First-principles data

Within DFT (r2SCAN), an In atom (neighbours O at 2.12, 2.25, 2.26 and 2.38 Å; nearest metal Zn at 2.96 Å; 2.42 Å from the defect) with the most spin in its sphere at an O vacancy holding one H (charge 0; as H on metal; the missing O was bonded to 2 In and 2 Zn; nearest metals In at 2.1 Å, Zn at 2.4 Å, In at 2.4 Å, Zn at 2.6 Å and Ga at 4.1 Å) in amorphous InGaZnO4 of low density (5.24 g/cm³) (remark: not checked against measurements; a learned potential made the glass; this method's Ga and In couplings were 30 to 70% too small in two measured radicals; the isotropic part lacks core polarization; this form is never the stable one in HSE06) is found to have a Fermi contact term for ¹¹⁵In of 5323 MHz, a ¹¹⁵In hyperfine coupling tensor principal component (smallest in magnitude) of 5248 MHz, a ¹¹⁵In hyperfine coupling tensor principal component (intermediate in magnitude) of 5253 MHz and a ¹¹⁵In hyperfine coupling tensor principal component (largest in magnitude) of 5468 MHz.
Within HSE06 on r2SCAN geometries, an In atom (neighbours O at 2.03, 2.08, 2.09 and 2.54 Å; nearest metal Ga at 3.05 Å; 1.94 Å from the defect) with the most spin in its sphere at an O vacancy (charge +1; the missing O was bonded to 2 In and 2 Zn; nearest metals In at 1.9 Å, Zn at 2.2 Å, In at 2.3 Å, Zn at 2.6 Å and In at 3.4 Å) in amorphous 4:2:3 indium-gallium-zinc oxide (remark: not checked against measurements; a learned potential made the glass; this method's Ga and In couplings were 30 to 70% too small in two measured radicals; the isotropic part lacks core polarization; this form is never the stable one in HSE06) is found to have a Fermi contact term for ¹¹⁵In of 2596 MHz, a ¹¹⁵In hyperfine coupling tensor principal component (smallest in magnitude) of 2513 MHz, a ¹¹⁵In hyperfine coupling tensor principal component (intermediate in magnitude) of 2516 MHz and a ¹¹⁵In hyperfine coupling tensor principal component (largest in magnitude) of 2759 MHz.
Within LAK on r2SCAN geometries, an In atom (neighbours O at 2.04, 2.06, 2.14, 2.15 and 2.41 Å; nearest metal In at 3.07 Å; 5.38 Å from the defect) at an O vacancy (charge +1; the missing O was bonded to 4 In; nearest metals In at 2.0 Å, In at 2.3 Å, In at 2.4 Å, In at 2.8 Å and Zn at 3.7 Å) in amorphous In-Zn oxide (In:Zn = 2:1) (remark: not checked against measurements; a learned potential made the glass; the structure isn't a minimum in HSE06; it may ionize in a larger cell; the isotropic part lacks core polarization; this form is never the stable one in HSE06) is found to have a Fermi contact term for ¹¹⁵In of 69.6 MHz, a ¹¹⁵In hyperfine coupling tensor principal component (smallest in magnitude) of 67.4 MHz, a ¹¹⁵In hyperfine coupling tensor principal component (intermediate in magnitude) of 67.6 MHz and a ¹¹⁵In hyperfine coupling tensor principal component (largest in magnitude) of 73.8 MHz.
An In atom (neighbours O at 2.09, 2.17, 2.25 and 2.31 Å; H at 2.09 Å; nearest metal In at 2.94 Å; 1.97 Å from the defect) with the most spin in its sphere at an O vacancy holding one H (charge 0; as H on metal; the missing O was bonded to 3 In and 1 Ga; nearest metals In at 2.0 Å, Ga at 2.1 Å, In at 2.2 Å, In at 2.3 Å and Zn at 3.2 Å) in amorphous 3:1:2 indium-gallium-zinc oxide was studied in DFT (r2SCAN) (remark: not checked against measurements; a learned potential made the glass; it may ionize in a larger cell; this method's Ga and In couplings were 30 to 70% too small in two measured radicals; the isotropic part lacks core polarization; this form is never the stable one in HSE06), where its Fermi contact term for ¹¹⁵In equals 2301 MHz, its ¹¹⁵In hyperfine coupling tensor principal component (smallest in magnitude) equals 2241 MHz, its ¹¹⁵In hyperfine coupling tensor principal component (intermediate in magnitude) equals 2245 MHz and its ¹¹⁵In hyperfine coupling tensor principal component (largest in magnitude) equals 2417 MHz.
An In atom (neighbours O at 2.09, 2.09, 2.14, 2.25 and 2.41 Å; nearest metal Ga at 3.13 Å; 4.89 Å from the defect) at an O vacancy (charge +1; the missing O was bonded to 3 Ga; nearest metals Ga at 1.8 Å, Ga at 2.0 Å, Ga at 2.2 Å, Zn at 2.9 Å and Ga at 2.9 Å) in amorphous 1:4:1 indium-gallium-zinc oxide was studied in DFT (r2SCAN) (remark: not checked against measurements; a learned potential made the glass; it may ionize in a larger cell; this method's Ga and In couplings were 30 to 70% too small in two measured radicals; the isotropic part lacks core polarization; this form is never the stable one in HSE06), where its Fermi contact term for ¹¹⁵In equals 108 MHz, its ¹¹⁵In hyperfine coupling tensor principal component (smallest in magnitude) equals 108 MHz, its ¹¹⁵In hyperfine coupling tensor principal component (intermediate in magnitude) equals 108 MHz and its ¹¹⁵In hyperfine coupling tensor principal component (largest in magnitude) equals 109 MHz.
An In atom (neighbours O at 2.06, 2.09, 2.09, 2.11 and 2.17 Å; nearest metal Ga at 2.99 Å; 3.77 Å from the defect) at interstitial H (charge 0; as H on metal; nearest metals Zn at 1.7 Å, Zn at 1.8 Å, In at 2.9 Å, In at 3.3 Å and In at 3.5 Å) in amorphous 2:1:2 indium-gallium-zinc oxide was studied in HSE06 on r2SCAN geometries (remark: a learned potential made the glass; the structure isn't a minimum in HSE06; this method's Ga and In couplings were 30 to 70% too small in two measured radicals; the isotropic part lacks core polarization; this form is never the stable one in HSE06), where its Fermi contact term for ¹¹⁵In equals -77.7 MHz, its ¹¹⁵In hyperfine coupling tensor principal component (smallest in magnitude) equals -74.0 MHz, its ¹¹⁵In hyperfine coupling tensor principal component (intermediate in magnitude) equals -78.6 MHz and its ¹¹⁵In hyperfine coupling tensor principal component (largest in magnitude) equals -80.6 MHz.
An In atom (neighbours O at 2.06, 2.09, 2.10, 2.13, 2.30 and 2.62 Å; nearest metal Ga at 2.95 Å; 4.78 Å from the defect) at an O vacancy (charge +1; the missing O was bonded to 1 In, 2 Ga and 1 Zn; nearest metals Ga at 1.8 Å, In at 1.9 Å, Ga at 2.1 Å, Zn at 2.5 Å and Zn at 3.5 Å) in amorphous In-Ga-Zn oxide (In:Ga:Zn = 1:2:1) was studied in DFT (r2SCAN) (remark: not checked against measurements; a learned potential made the glass; this method's Ga and In couplings were 30 to 70% too small in two measured radicals; the isotropic part lacks core polarization; this form is never the stable one in HSE06), where its Fermi contact term for ¹¹⁵In equals 29.1 MHz, its ¹¹⁵In hyperfine coupling tensor principal component (smallest in magnitude) equals 27.9 MHz, its ¹¹⁵In hyperfine coupling tensor principal component (intermediate in magnitude) equals 27.9 MHz and its ¹¹⁵In hyperfine coupling tensor principal component (largest in magnitude) equals 31.6 MHz.
Within DFT (r2SCAN), an In atom (neighbours O at 2.11, 2.12, 2.12, 2.14 and 2.33 Å; nearest metal In at 3.19 Å; 3.94 Å from the defect) at an O vacancy holding one H (charge 0; as H on metal; the missing O was bonded to 3 In; nearest metals In at 2.1 Å, In at 2.5 Å, In at 2.5 Å, In at 3.3 Å and In at 3.6 Å) in amorphous In₂O₃ (remark: not checked against measurements; a learned potential made the glass; it may ionize in a larger cell; this method's Ga and In couplings were 30 to 70% too small in two measured radicals; the isotropic part lacks core polarization; this form is never the stable one in HSE06) is found to have a Fermi contact term for ¹¹⁵In of 64.3 MHz, a ¹¹⁵In hyperfine coupling tensor principal component (smallest in magnitude) of 54.6 MHz, a ¹¹⁵In hyperfine coupling tensor principal component (intermediate in magnitude) of 56.0 MHz and a ¹¹⁵In hyperfine coupling tensor principal component (largest in magnitude) of 82.3 MHz.
An In atom (neighbours O at 2.15, 2.21, 2.30 and 2.31 Å; nearest metal Zn at 3.13 Å; 2.02 Å from the defect) with the most spin in its sphere at an O vacancy (charge +1; the missing O was bonded to 2 In and 1 Zn; nearest metals In at 2.0 Å, Zn at 2.1 Å, In at 2.3 Å, In at 3.1 Å and Zn at 3.8 Å) in amorphous In-Zn-O with In:Zn = 1:1 was studied in LAK on r2SCAN geometries (remark: not checked against measurements; a learned potential made the glass; it may ionize in a larger cell; the isotropic part lacks core polarization; this form is never the stable one in HSE06), where its Fermi contact term for ¹¹⁵In equals 5151 MHz, its ¹¹⁵In hyperfine coupling tensor principal component (smallest in magnitude) equals 5062 MHz, its ¹¹⁵In hyperfine coupling tensor principal component (intermediate in magnitude) equals 5069 MHz and its ¹¹⁵In hyperfine coupling tensor principal component (largest in magnitude) equals 5323 MHz.
An In atom (neighbours O at 2.06, 2.09, 2.16, 2.22 and 2.28 Å; nearest metal Zn at 3.01 Å; 4.7 Å from the defect) at an O vacancy (charge +1; the missing O was bonded to 2 Ga and 1 Zn; nearest metals Ga at 1.9 Å, Zn at 2.0 Å, Ga at 2.2 Å, Ga at 3.7 Å and Zn at 3.9 Å) in amorphous 1:3:2 indium-gallium-zinc oxide was studied in LAK on r2SCAN geometries (remark: not checked against measurements; a learned potential made the glass; the isotropic part lacks core polarization; this form is never the stable one in HSE06), where its Fermi contact term for ¹¹⁵In equals 29.3 MHz, its ¹¹⁵In hyperfine coupling tensor principal component (smallest in magnitude) equals 27.1 MHz, its ¹¹⁵In hyperfine coupling tensor principal component (intermediate in magnitude) equals 27.6 MHz and its ¹¹⁵In hyperfine coupling tensor principal component (largest in magnitude) equals 33.2 MHz.
Within HSE06 on r2SCAN geometries, an In atom (neighbours O at 2.14, 2.18, 2.19, 2.22, 2.24 and 2.38 Å; nearest metal Zn at 3.00 Å; 4.98 Å from the defect) at an O vacancy (charge +1; the missing O was bonded to 2 In and 1 Ga; nearest metals In at 1.5 Å, Ga at 2.6 Å, In at 2.7 Å, Zn at 3.2 Å and In at 4.7 Å) in amorphous In-Ga-Zn oxide (In:Ga:Zn = 4:1:1) (remark: not checked against measurements; a learned potential made the glass; this method's Ga and In couplings were 30 to 70% too small in two measured radicals; the isotropic part lacks core polarization; this form is never the stable one in HSE06) is found to have a Fermi contact term for ¹¹⁵In of 64.4 MHz, a ¹¹⁵In hyperfine coupling tensor principal component (smallest in magnitude) of 61.7 MHz, a ¹¹⁵In hyperfine coupling tensor principal component (intermediate in magnitude) of 61.9 MHz and a ¹¹⁵In hyperfine coupling tensor principal component (largest in magnitude) of 69.7 MHz.
Within DFT (r2SCAN), an In atom (neighbours O at 2.08, 2.09, 2.10, 2.31, 2.44 and 2.61 Å; nearest metal Ga at 3.11 Å; 6.82 Å from the defect) at an O vacancy holding one H (charge 0; as H on metal; the missing O was bonded to 3 Ga; nearest metals Ga at 1.6 Å, Ga at 1.9 Å, Ga at 2.3 Å, Ga at 3.4 Å and Ga at 3.6 Å) in amorphous In-Ga oxide (In:Ga = 1:5) (remark: not checked against measurements; a learned potential made the glass; this method's Ga and In couplings were 30 to 70% too small in two measured radicals; the isotropic part lacks core polarization; this form is never the stable one in HSE06) is found to have a Fermi contact term for ¹¹⁵In of 74.2 MHz, a ¹¹⁵In hyperfine coupling tensor principal component (smallest in magnitude) of 72.3 MHz, a ¹¹⁵In hyperfine coupling tensor principal component (intermediate in magnitude) of 72.7 MHz and a ¹¹⁵In hyperfine coupling tensor principal component (largest in magnitude) of 77.5 MHz.
An In atom (neighbours O at 2.08, 2.12, 2.13 and 2.22 Å; nearest metal Ga at 2.95 Å; 5.17 Å from the defect) at an O vacancy (charge +1; the missing O was bonded to 1 In, 1 Ga and 1 Zn; nearest metals Zn at 2.1 Å, In at 2.4 Å, Ga at 2.4 Å, Ga at 2.6 Å and Zn at 3.2 Å) in amorphous In-Ga-Zn oxide (In:Ga:Zn = 3:2:1) was studied in HSE06 on r2SCAN geometries (remark: not checked against measurements; a learned potential made the glass; this method's Ga and In couplings were 30 to 70% too small in two measured radicals; the isotropic part lacks core polarization; this form is never the stable one in HSE06), where its Fermi contact term for ¹¹⁵In equals 1291 MHz, its ¹¹⁵In hyperfine coupling tensor principal component (smallest in magnitude) equals 1229 MHz, its ¹¹⁵In hyperfine coupling tensor principal component (intermediate in magnitude) equals 1231 MHz and its ¹¹⁵In hyperfine coupling tensor principal component (largest in magnitude) equals 1414 MHz.
Within DFT (r2SCAN), an In atom (neighbours O at 2.08, 2.09, 2.24 and 2.37 Å; nearest metal Ga at 3.11 Å; 1.89 Å from the defect) with the most spin in its sphere at an O vacancy (charge +1; the missing O was bonded to 3 In and 1 Ga; nearest metals In at 1.9 Å, Ga at 2.0 Å, In at 2.7 Å, In at 2.7 Å and In at 3.6 Å) in amorphous In-Ga-Zn oxide (In:Ga:Zn = 3:1:1) (remark: not checked against measurements; a learned potential made the glass; this method's Ga and In couplings were 30 to 70% too small in two measured radicals; the isotropic part lacks core polarization; this form is never the stable one in HSE06) is found to have a Fermi contact term for ¹¹⁵In of 2319 MHz, a ¹¹⁵In hyperfine coupling tensor principal component (smallest in magnitude) of 2246 MHz, a ¹¹⁵In hyperfine coupling tensor principal component (intermediate in magnitude) of 2251 MHz and a ¹¹⁵In hyperfine coupling tensor principal component (largest in magnitude) of 2459 MHz.
Within LAK on r2SCAN geometries, an In atom (neighbours O at 2.15, 2.17, 2.30, 2.32 and 2.45 Å; nearest metal Zn at 3.15 Å; 2.11 Å from the defect) with the most spin in its sphere at an O vacancy (charge +1; the missing O was bonded to 2 In, 1 Ga and 1 Zn; nearest metals In at 2.1 Å, Zn at 2.3 Å, In at 2.6 Å, In at 3.2 Å and Ga at 3.2 Å) in amorphous 5:1:3 indium-gallium-zinc oxide (remark: not checked against measurements; a learned potential made the glass; it may ionize in a larger cell; the isotropic part lacks core polarization; this form is never the stable one in HSE06) is found to have a Fermi contact term for ¹¹⁵In of 4137 MHz, a ¹¹⁵In hyperfine coupling tensor principal component (smallest in magnitude) of 4057 MHz, a ¹¹⁵In hyperfine coupling tensor principal component (intermediate in magnitude) of 4062 MHz and a ¹¹⁵In hyperfine coupling tensor principal component (largest in magnitude) of 4293 MHz.
An In atom (neighbours O at 2.08, 2.10, 2.12, 2.16 and 2.36 Å; H at 2.41 Å; nearest metal Ga at 3.06 Å; 2.41 Å from the defect) at interstitial H (charge 0; as H on metal; nearest metals Zn at 1.8 Å, Zn at 2.0 Å, In at 2.4 Å, Zn at 2.6 Å and In at 3.0 Å) in amorphous 1:1:4 indium-gallium-zinc oxide was studied in LAK on r2SCAN geometries (remark: a learned potential made the glass; the structure isn't a minimum in HSE06; the isotropic part lacks core polarization; this form is never the stable one in HSE06), where its Fermi contact term for ¹¹⁵In equals -60.0 MHz, its ¹¹⁵In hyperfine coupling tensor principal component (smallest in magnitude) equals -55.0 MHz, its ¹¹⁵In hyperfine coupling tensor principal component (intermediate in magnitude) equals -62.0 MHz and its ¹¹⁵In hyperfine coupling tensor principal component (largest in magnitude) equals -64.0 MHz.
Within HSE06 on r2SCAN geometries, an In atom (neighbours O at 2.08, 2.09, 2.09 and 2.11 Å; nearest metal Zn at 2.99 Å; 2.49 Å from the defect) at an O vacancy (charge +1; the missing O was bonded to 1 In and 4 Zn; nearest metals Zn at 2.0 Å, Zn at 2.0 Å, Zn at 2.0 Å, In at 2.5 Å and Zn at 2.7 Å) in amorphous In-Zn-O with In:Zn = 1:5 (remark: not checked against measurements; a learned potential made the glass; it may ionize in a larger cell; this method's Ga and In couplings were 30 to 70% too small in two measured radicals; the isotropic part lacks core polarization; this form is never the stable one in HSE06) is found to have a Fermi contact term for ¹¹⁵In of 109 MHz, a ¹¹⁵In hyperfine coupling tensor principal component (smallest in magnitude) of 102 MHz, a ¹¹⁵In hyperfine coupling tensor principal component (intermediate in magnitude) of 103 MHz and a ¹¹⁵In hyperfine coupling tensor principal component (largest in magnitude) of 123 MHz.
An In atom (neighbours O at 2.05, 2.13, 2.14, 2.21, 2.34 and 2.41 Å; nearest metal In at 3.09 Å; 5.46 Å from the defect) at an O vacancy (charge +1; the missing O was bonded to 2 In and 1 Ga; nearest metals Ga at 1.9 Å, In at 2.1 Å, In at 2.7 Å, Ga at 3.5 Å and Ga at 3.5 Å) in amorphous In-Ga-O with In:Ga = 1:2 was studied in DFT (r2SCAN) (remark: not checked against measurements; a learned potential made the glass; this method's Ga and In couplings were 30 to 70% too small in two measured radicals; the isotropic part lacks core polarization; this form is never the stable one in HSE06), where its Fermi contact term for ¹¹⁵In equals 26.1 MHz, its ¹¹⁵In hyperfine coupling tensor principal component (smallest in magnitude) equals 24.5 MHz, its ¹¹⁵In hyperfine coupling tensor principal component (intermediate in magnitude) equals 24.9 MHz and its ¹¹⁵In hyperfine coupling tensor principal component (largest in magnitude) equals 28.9 MHz.
An In atom (neighbours O at 2.08, 2.09, 2.17, 2.17, 2.25 and 2.33 Å; nearest metal Ga at 3.38 Å; 4.96 Å from the defect) at an O vacancy (charge +1; the missing O was bonded to 2 In and 1 Ga; nearest metals Ga at 1.8 Å, In at 2.1 Å, In at 2.7 Å, In at 2.9 Å and In at 3.7 Å) in amorphous In-Ga-O with In:Ga = 3:1 was studied in HSE06 on r2SCAN geometries (remark: not checked against measurements; a learned potential made the glass; this method's Ga and In couplings were 30 to 70% too small in two measured radicals; the isotropic part lacks core polarization; this form is never the stable one in HSE06), where its Fermi contact term for ¹¹⁵In equals 65.9 MHz, its ¹¹⁵In hyperfine coupling tensor principal component (smallest in magnitude) equals 63.0 MHz, its ¹¹⁵In hyperfine coupling tensor principal component (intermediate in magnitude) equals 63.8 MHz and its ¹¹⁵In hyperfine coupling tensor principal component (largest in magnitude) equals 70.9 MHz.
Within DFT (r2SCAN), an In atom (neighbours O at 2.07, 2.07, 2.09 and 2.14 Å; nearest metal Zn at 3.12 Å; 2.29 Å from the defect) at an O vacancy (charge +1; the missing O was bonded to 2 In and 1 Zn; nearest metals Zn at 1.7 Å, In at 1.8 Å, In at 2.3 Å, In at 3.3 Å and Zn at 3.6 Å) in amorphous In-Zn-O with In:Zn = 1:2 (remark: not checked against measurements; a learned potential made the glass; this method's Ga and In couplings were 30 to 70% too small in two measured radicals; the isotropic part lacks core polarization; this form is never the stable one in HSE06) is found to have a Fermi contact term for ¹¹⁵In of 56.9 MHz, a ¹¹⁵In hyperfine coupling tensor principal component (smallest in magnitude) of 52.5 MHz, a ¹¹⁵In hyperfine coupling tensor principal component (intermediate in magnitude) of 53.5 MHz and a ¹¹⁵In hyperfine coupling tensor principal component (largest in magnitude) of 64.6 MHz.
Within DFT (r2SCAN), an In atom (neighbours O at 2.05, 2.15, 2.17, 2.17 and 2.25 Å; nearest metal Ga at 3.09 Å; 4.56 Å from the defect) at an O vacancy (charge +1; the missing O was bonded to 2 In and 1 Ga; nearest metals Ga at 2.0 Å, In at 2.3 Å, In at 2.7 Å, Zn at 3.6 Å and Ga at 3.8 Å) in amorphous 10:1:1 indium-gallium-zinc oxide (remark: not checked against measurements; a learned potential made the glass; this method's Ga and In couplings were 30 to 70% too small in two measured radicals; the isotropic part lacks core polarization; this form is never the stable one in HSE06) is found to have a Fermi contact term for ¹¹⁵In of 190 MHz, a ¹¹⁵In hyperfine coupling tensor principal component (smallest in magnitude) of 188 MHz, a ¹¹⁵In hyperfine coupling tensor principal component (intermediate in magnitude) of 188 MHz and a ¹¹⁵In hyperfine coupling tensor principal component (largest in magnitude) of 194 MHz.
An In atom (neighbours O at 2.04, 2.09, 2.11, 2.28 and 2.45 Å; nearest metal Ga at 2.90 Å; 3.59 Å from the defect) at an O vacancy (charge +1; the missing O was bonded to 1 In, 1 Ga and 1 Zn; nearest metals Ga at 2.1 Å, In at 2.1 Å, Zn at 2.5 Å, Zn at 3.2 Å and Ga at 3.4 Å) in amorphous In-Ga-Zn oxide (In:Ga:Zn = 1:3:6) was studied in LAK on r2SCAN geometries (remark: not checked against measurements; a learned potential made the glass; the isotropic part lacks core polarization; this form is never the stable one in HSE06), where its Fermi contact term for ¹¹⁵In equals 45.2 MHz, its ¹¹⁵In hyperfine coupling tensor principal component (smallest in magnitude) equals 44.2 MHz, its ¹¹⁵In hyperfine coupling tensor principal component (intermediate in magnitude) equals 44.5 MHz and its ¹¹⁵In hyperfine coupling tensor principal component (largest in magnitude) equals 46.8 MHz.
Within LAK on r2SCAN geometries, an In atom (neighbours O at 2.09, 2.11, 2.17, 2.20 and 2.23 Å; nearest metal In at 3.06 Å; 4.45 Å from the defect) at an O vacancy (charge +1; the missing O was bonded to 2 In and 2 Zn; nearest metals Zn at 2.0 Å, In at 2.1 Å, In at 2.3 Å, Zn at 2.5 Å and In at 3.2 Å) in amorphous In-Ga-Zn oxide (In:Ga:Zn = 1:1:2) (remark: not checked against measurements; a learned potential made the glass; the isotropic part lacks core polarization; this form is never the stable one in HSE06) is found to have a Fermi contact term for ¹¹⁵In of 119 MHz, a ¹¹⁵In hyperfine coupling tensor principal component (smallest in magnitude) of 117 MHz, a ¹¹⁵In hyperfine coupling tensor principal component (intermediate in magnitude) of 117 MHz and a ¹¹⁵In hyperfine coupling tensor principal component (largest in magnitude) of 124 MHz.
Within DFT (r2SCAN), an In atom (neighbours O at 2.10, 2.11, 2.18, 2.19 and 2.26 Å; nearest metal Ga at 3.17 Å; 5.65 Å from the defect) at an O vacancy (charge +1; the missing O was bonded to 1 In and 3 Zn; nearest metals In at 2.0 Å, Zn at 2.4 Å, Zn at 2.5 Å, Zn at 2.7 Å and Zn at 3.7 Å) in amorphous 5:1:6 indium-gallium-zinc oxide (remark: not checked against measurements; a learned potential made the glass; this method's Ga and In couplings were 30 to 70% too small in two measured radicals; the isotropic part lacks core polarization; this form is never the stable one in HSE06) is found to have a Fermi contact term for ¹¹⁵In of 104 MHz, a ¹¹⁵In hyperfine coupling tensor principal component (smallest in magnitude) of 101 MHz, a ¹¹⁵In hyperfine coupling tensor principal component (intermediate in magnitude) of 101 MHz and a ¹¹⁵In hyperfine coupling tensor principal component (largest in magnitude) of 110 MHz.
Within LAK on r2SCAN geometries, an In atom (neighbours O at 2.05, 2.09, 2.13, 2.34 and 2.38 Å; nearest metal Ga at 3.18 Å; 2.23 Å from the defect) at an O vacancy (charge +1; the missing O was bonded to 2 In and 2 Ga; nearest metals Ga at 1.8 Å, Ga at 2.1 Å, In at 2.2 Å, In at 2.5 Å and Zn at 3.3 Å) in amorphous In-Ga-Zn oxide (In:Ga:Zn = 2:3:1) (remark: not checked against measurements; a learned potential made the glass; the isotropic part lacks core polarization; this form is never the stable one in HSE06) is found to have a Fermi contact term for ¹¹⁵In of 111 MHz, a ¹¹⁵In hyperfine coupling tensor principal component (smallest in magnitude) of 103 MHz, a ¹¹⁵In hyperfine coupling tensor principal component (intermediate in magnitude) of 106 MHz and a ¹¹⁵In hyperfine coupling tensor principal component (largest in magnitude) of 123 MHz.
Within LAK on r2SCAN geometries, an In atom (neighbours O at 2.03, 2.07 and 2.08 Å; nearest metal Ga at 2.93 Å; 1.49 Å from the defect) with the most spin in its sphere at an O vacancy (charge +1; the missing O was bonded to 1 In and 2 Ga; nearest metals In at 1.5 Å, Ga at 1.8 Å, Ga at 3.5 Å, Ga at 3.5 Å and In at 3.5 Å) in amorphous In-Ga oxide (In:Ga = 1:1) (remark: not checked against measurements; a learned potential made the glass; the isotropic part lacks core polarization; this form is never the stable one in HSE06) is found to have a Fermi contact term for ¹¹⁵In of 2334 MHz, a ¹¹⁵In hyperfine coupling tensor principal component (smallest in magnitude) of 2230 MHz, a ¹¹⁵In hyperfine coupling tensor principal component (intermediate in magnitude) of 2236 MHz and a ¹¹⁵In hyperfine coupling tensor principal component (largest in magnitude) of 2537 MHz.
Within DFT (r2SCAN), an In atom (neighbours O at 2.15, 2.20, 2.23, 2.31, 2.31 and 2.42 Å; nearest metal Zn at 2.99 Å; 2.22 Å from the defect) at an O vacancy (charge +1; the missing O was bonded to 1 In and 3 Zn; nearest metals Zn at 1.9 Å, Zn at 2.0 Å, Zn at 2.1 Å, In at 2.2 Å and Zn at 3.1 Å) in amorphous In-Zn oxide (In:Zn = 1:3) (remark: not checked against measurements; a learned potential made the glass; it may ionize in a larger cell; this method's Ga and In couplings were 30 to 70% too small in two measured radicals; the isotropic part lacks core polarization; this form is never the stable one in HSE06) is found to have a Fermi contact term for ¹¹⁵In of 300 MHz, a ¹¹⁵In hyperfine coupling tensor principal component (smallest in magnitude) of 283 MHz, a ¹¹⁵In hyperfine coupling tensor principal component (intermediate in magnitude) of 284 MHz and a ¹¹⁵In hyperfine coupling tensor principal component (largest in magnitude) of 332 MHz.
Within HSE06 on r2SCAN geometries, an In atom (neighbours O at 2.11, 2.15, 2.21, 2.21 and 2.22 Å; nearest metal Ga at 3.13 Å; 2.25 Å from the defect) at an O vacancy (charge +1; the missing O was bonded to 3 In and 1 Zn; nearest metals In at 2.0 Å, Zn at 2.1 Å, In at 2.3 Å, In at 2.3 Å and In at 3.7 Å) in amorphous In-Ga-Zn oxide (In:Ga:Zn = 2:1:1) (remark: not checked against measurements; a learned potential made the glass; it may ionize in a larger cell; this method's Ga and In couplings were 30 to 70% too small in two measured radicals; the isotropic part lacks core polarization; this form is never the stable one in HSE06) is found to have a Fermi contact term for ¹¹⁵In of 638 MHz, a ¹¹⁵In hyperfine coupling tensor principal component (smallest in magnitude) of 618 MHz, a ¹¹⁵In hyperfine coupling tensor principal component (intermediate in magnitude) of 619 MHz and a ¹¹⁵In hyperfine coupling tensor principal component (largest in magnitude) of 679 MHz.
An In atom (neighbours O at 2.09, 2.12, 2.16, 2.23 and 2.24 Å; nearest metal Ga at 3.16 Å; 4.3 Å from the defect) at an O vacancy (charge +1; the missing O was bonded to 1 In and 2 Ga; nearest metals Ga at 1.8 Å, Ga at 2.1 Å, In at 2.3 Å, In at 3.1 Å and In at 3.5 Å) in amorphous In-Ga oxide (In:Ga = 2:1) was studied in HSE06 on r2SCAN geometries (remark: not checked against measurements; a learned potential made the glass; it may ionize in a larger cell; this method's Ga and In couplings were 30 to 70% too small in two measured radicals; the isotropic part lacks core polarization; this form is never the stable one in HSE06), where its Fermi contact term for ¹¹⁵In equals 108 MHz, its ¹¹⁵In hyperfine coupling tensor principal component (smallest in magnitude) equals 107 MHz, its ¹¹⁵In hyperfine coupling tensor principal component (intermediate in magnitude) equals 107 MHz and its ¹¹⁵In hyperfine coupling tensor principal component (largest in magnitude) equals 110 MHz.